First-principles data

Crystal	Symmetry	Functional	Result
Ag2PtF6	P42/mnm	r2SCAN	nearest neighbours (Pt–F) 1.96 Å; nearest neighbours (Ag–F) 2.36 Å
Sc₂RhSi₂	P4/mbm, no. 127	r2SCAN	nearest neighbours (Si–Si) 2.41 Å; nearest neighbours (Rh–Si) 2.46 Å; nearest neighbours (Sc–Si) 2.70 Å
YZnAsO	P4/nmm, no. 129	r2SCAN	nearest neighbours (Y–O) 2.25 Å; nearest neighbours (Zn–As) 2.54 Å
Bi₄V₂O₁₁	C2, no. 5	r2SCAN	nearest neighbours (V–O) 1.69 Å; nearest neighbours (Bi–O) 2.17 Å
Ra₂EuB₆O₁₂	R3̄, no. 148	r2SCAN	nearest neighbours (B–O) 1.32 Å; nearest neighbours (Eu–O) 2.50 Å; nearest neighbours (Ra–O) 2.88 Å
La₂PtAu	P2₁/m, no. 11	r2SCAN	nearest neighbours (La–Pt) 3.03 Å; nearest neighbours (Pt–Au) 3.13 Å
Sr₂PdAl₃	R3̄m, no. 166	r2SCAN	nearest neighbours (Al–Al) 2.85 Å; nearest neighbours (Pd–Al) 2.89 Å; nearest neighbours (Sr–Pd) 3.35 Å
Na₂Ce₃Br₈	P1, no. 1	r2SCAN+U	nearest neighbours (Na–Br) 2.87 Å; nearest neighbours (Ce–Br) 3.01 Å
MnFe₃Ni₆	P2₁/m, no. 11	r2SCAN	nearest neighbours (Ni–Ni) 2.45 Å; nearest neighbours (Fe–Ni) 2.46 Å; nearest neighbours (Mn–Ni) 2.48 Å
Ti₄GaC₂Bi	P6̄m2, no. 187	r2SCAN	nearest neighbours (Ti–C) 2.13 Å; nearest neighbours (Ti–Ga) 2.84 Å; nearest neighbours (Ti–Bi) 3.00 Å
TiNiPdPt	I4̄m2, no. 119	r2SCAN	nearest neighbours (Ni–Pd) 2.66 Å; nearest neighbours (Ti–Pt) 2.66 Å
Cs₃CrS₄	Cm, no. 8	r2SCAN+rVV10	nearest neighbours (Cr–S) 2.12 Å; nearest neighbours (Cs–S) 3.31 Å
Fe₂NbS₃	P2₁/m, no. 11	r2SCAN+rVV10	nearest neighbours (Fe–S) 2.31 Å; nearest neighbours (Nb–S) 2.41 Å
Y₄As₂PS	P2/m, no. 10	r2SCAN	nearest neighbours (Y–P) 2.83 Å; nearest neighbours (Y–As) 2.85 Å; nearest neighbours (Y–S) 2.86 Å
Fe3GaB	C2/m	r2SCAN	nearest neighbours (B–B) 1.87 Å; nearest neighbours (Fe–B) 2.10 Å; nearest neighbours (Fe–Ga) 2.43 Å
NaAc₃S₄	Pm3̄m, no. 221	r2SCAN+rVV10	nearest neighbours (Ac–S) 3.02 Å; nearest neighbours (Na–S) 3.02 Å
Bi2ZnS4	Fd-3m	r2SCAN+rVV10	nearest neighbours (Zn–S) 2.37 Å; nearest neighbours (Bi–S) 2.81 Å
K3Al2P3	P21/m	r2SCAN+rVV10	nearest neighbours (Al–P) 2.34 Å; nearest neighbours (K–P) 3.20 Å
Ce₂OSBr₂	Pmc2₁, no. 26	r2SCAN+rVV10	nearest neighbours (Ce–O) 2.37 Å; nearest neighbours (Ce–S) 2.81 Å; nearest neighbours (Ce–Br) 2.92 Å
VPd₅As	P4/mmm, no. 123	r2SCAN	nearest neighbours (Pd–As) 2.50 Å; nearest neighbours (Pd–Pd) 2.77 Å; nearest neighbours (V–Pd) 2.77 Å
TiNbVW	F-43m	r2SCAN	nearest neighbours (Nb–W) 2.76 Å; nearest neighbours (Ti–Nb) 2.76 Å; nearest neighbours (Ti–V) 2.76 Å
VNiPt₃	C2/c, no. 15	r2SCAN	nearest neighbours (V–Pt) 2.63 Å; nearest neighbours (Ni–Pt) 2.65 Å
AgMgNiCl₆	C2/c, no. 15	r2SCAN+U	nearest neighbours (Ni–Cl) 2.36 Å; nearest neighbours (Mg–Cl) 2.42 Å; nearest neighbours (Ag–Cl) 2.53 Å
Y₂Ni₃Ga₅	Ibam, no. 72	r2SCAN	nearest neighbours (Ni–Ga) 2.39 Å; nearest neighbours (Y–Ga) 2.99 Å
YPt₂Al₃	C2/m, no. 12	r2SCAN	nearest neighbours (Pt–Al) 2.43 Å; nearest neighbours (Y–Pt) 3.13 Å; nearest neighbours (Y–Al) 3.17 Å
TaV₂Rh	Ama2, no. 40	r2SCAN	nearest neighbours (V–V) 2.43 Å; nearest neighbours (Ta–V) 2.45 Å; nearest neighbours (V–Rh) 2.70 Å
Zr₂Fe₃Ir	R3̄m, no. 166	r2SCAN	nearest neighbours (Fe–Fe) 2.51 Å; nearest neighbours (Fe–Ir) 2.58 Å; nearest neighbours (Zr–Ir) 2.95 Å
Sc₄SnSbTe₂	P2/m, no. 10	r2SCAN+rVV10	nearest neighbours (Sc–Sn) 2.87 Å; nearest neighbours (Sc–Sb) 2.89 Å; nearest neighbours (Sc–Te) 2.97 Å
SrRh(BO₃)₂	R3̄, no. 148	r2SCAN	nearest neighbours (B–O) 1.38 Å; nearest neighbours (Rh–O) 1.99 Å; nearest neighbours (Sr–O) 2.51 Å
Sc₃Ag₃Au₂	P6̄2m, no. 189	r2SCAN	nearest neighbours (Sc–Au) 2.79 Å; nearest neighbours (Ag–Ag) 2.86 Å
Sr₆I₇Br₅	Amm2, no. 38	r2SCAN+rVV10	nearest neighbours (Sr–Br) 2.97 Å; nearest neighbours (Sr–I) 3.18 Å
Cr₃GeN	P4̄m2, no. 115	r2SCAN	nearest neighbours (Cr–N) 1.99 Å; nearest neighbours (Cr–Ge) 2.63 Å